Computed values

With rev-vdW-DF2, we obtain for an ordered monolayer of the phosphonic acid C11H26NO3P (R-PO(OH)2 → RPO3H* + ½ H2, R = 11-aminoundecyl) on adsorbate-free Cu(111) surface (molecular coverage 3.64 nm⁻², 1 per periodic cell) (remark: this kind of calculation missed its lab check; such tilts were far too large) a tilt of the tails from the surface normal of 53 degrees. With r²SCAN ΔSCF on r²SCAN+rVV10 geometries, we obtain for a C atom (in CH; bonded to H, and to O and Ir of the surface) of reacted CH2 (split into CH (on Ir and O) and H (on Ir)) on Ir(111)-(2×2)-O (θ = 1/4, fcc sites) (surface coverage 0.98 nm⁻²) (remark: not checked against measurements; other products may be lower) a core-level C 1s binding-energy shift (relative to C bonded to 4 H in gaseous CH4, after adding the adsorbate-free surface's work function) of 0.07 eV, an initial-state part of the C 1s shift (relative to C bonded to 4 H in gaseous CH4, after adding the adsorbate-free surface's work function) of 4.62 eV and a final-state (screening) part of the C 1s shift (relative to C bonded to 4 H in gaseous CH4, after adding the adsorbate-free surface's work function) of -4.55 eV. Calculations on the removal of one surface atom as RuO3(g) on initially bare Ru(0001), after adsorbing 4.0 O per nm² (0.76 nm² cell) with r²SCAN+rVV10 (remark: not checked against measurements; an upper bound) yield a removal energy (at the easiest site found, with any ligands taken from the surface) of 10.76 eV. With rev-vdW-DF2, we obtain for MoOI* on the Si-terminated hexagonal MoSi2(10-11) surface (remark: this method missed its lab check) an adsorption energy (negative if bound) of -5.70 eV and a formation energy (against Mo(s), HI(g), H2O(g) and H2(g)) of -2.26 eV. Calculations on H_i in o-hafnia (Pca21) (charge 0, spin 1/2, about C1 symmetry, nucleus: O with 4 Hf at 2.11 to 2.27 Å, 2.62 Å from the atom with the most spin) with PBEsol on HSE06 geometries (remark: this charge is never the stable one; the electron may be partly the host's own; the sign means little, as η is near 1) yield a quadrupole coupling eQVzz/h of ¹⁷O of -1.12 MHz. With r²SCAN with a full core hole, we obtain for an O atom (neighbours Ga at 1.88 Å (which has 4 O), Ga at 2.00 Å (3 O), Zn at 2.08 Å (4 O), Zn at 2.30 Å (4 O); 2.47 Å from the defect) at an O vacancy (charge 0; the missing O was bonded to 2 Ga and 2 Zn; nearest metals Ga at 1.5 Å, Zn at 1.8 Å, Zn at 1.9 Å, Ga at 2.4 Å and Zn at 3.5 Å) in InGaZnO4 quenched into the amorphous state at 3 K ps⁻¹ (remark: such values missed their lab check; a learned potential made the glass) a shift of the onset of the O K-edge absorption (relative to the same atom without the defect) of -0.03 eV and a shift of the centroid of the O K-edge absorption (relative to the same atom without the defect) of -0.39 eV. With GGA-PBEsol, we obtain for tetragonal (P42/nmc) ZrO2 with Ni on 6.25% of the cation sites and compensating vacancies on 3.12% of the O sites (stress-free, one quasi-random Zr30Ni2O62 cell) (remark: not checked against measurements) a shortest edge of the pseudocubic cell of 5.059 Å, a middle edge of the pseudocubic cell of 5.068 Å and a longest edge of the pseudocubic cell of 5.147 Å. With optB86b-vdW on r²SCAN geometries, we obtain for Al_N in ditantalum nitride (P-31m) (energetically preferred site among the inequivalent ones) (remark: not checked against measurements) a solution energy (against bulk Al and N2) of 7.29 eV. Calculations on O diffusion into the Al/Sc-terminated Al3Sc(111) surface (O_ads → O_sub for the weakest-bound of 4 adatoms per cell (4.6 atoms nm⁻²), minimum-energy sites, subsurface site taken within the first 2.15 Å, coadsorbates staying on the surface) with rev-vdW-DF2 + harmonic transition-state theory (remark: not checked against measurements) yield a log10 of the rate constant in s⁻¹ (200 °C) of 4.4, a log10 of the rate constant in s⁻¹ (300 °C) of 5.9 and a log10 of the rate constant in s⁻¹ (400 °C) of 6.9. With rev-vdW-DF2, we obtain for atomic H adsorbed on Si-terminated CoSi2(111) precovered with 4.0 (Cp) per nm² (1.49 nm² cell) a net Bader charge on the adsorbate of -0.29 e, a work function change on adsorption of 0.00 eV and a highest harmonic wavenumber of the adsorbate of 1893 cm-1. With HSE06+rVV10 on r²SCAN+rVV10 geometries, we obtain for one Ni atom on free-standing pristine monolayer 1T-PtSe2 (where it lands, in a periodic sheet of 48 atoms) a highest filled level relative to the vacuum (on the atom's side) of -5.45 eV and a lowest empty level relative to the vacuum (on the atom's side) of -4.43 eV. Calculations on the band of the antisymmetric deformation of CH3 bonded to C (2 modes per cell) at the reacting site after the step Si-H* + Si(nPr)(OMe)3 → Si-Si(nPr)(OMe)2* + MeOH on Si(100)-(2×1), with one H on each dimer atom (1.2 nm² cell) with r²SCAN+rVV10 (remark: the product may have lower forms) yield a harmonic wavenumber of the band's lowest mode of 1483 cm-1 and a harmonic wavenumber of the band's highest mode of 1487 cm-1. Calculations on the gas-phase dissociation Bi(OtBu)⁺ → Bi + OtBu⁺ (rearranged) with ωB97M-V//ωB97X-D3(BJ) (remark: not checked against measurements) yield a dissociation energy at 0 K of 0.83 eV. With B2GP-PLYP-D3(BJ)//ωB97X-D3(BJ), we obtain for the gas-phase dissociation SnCl(NMe2)2 → Sn(NMe2)2 + Cl (remark: not checked against measurements) a bond dissociation energy at 0 K of 2.20 eV. Calculations on the reaction Al* + 3 F* + 3 HCl(g) → Al vacancy + AlCl3(g) + 3 HF(g) at a top Al atom (originally bonded to 3 O and 3 F) on fluorinated α-Al2O3 (0001) surface with an F coverage of 15.3 nm⁻² (1.37 nm^2 surface supercell) with rev-vdW-DF2//r²SCAN+rVV10 (remark: r2SCAN+rVV10 missed its lab check on which materials etch) yield an overall reaction energy per atom removed of 4.73 eV. Calculations on the gas-phase dissociative ionization e⁻ + GaHCl2 → GaCl2 + H⁺ + 2 e⁻ with CCSD(T)//ωB97X-D3(BJ) (remark: not checked against measurements) yield a thermochemical threshold energy at 0 K of 16.93 eV.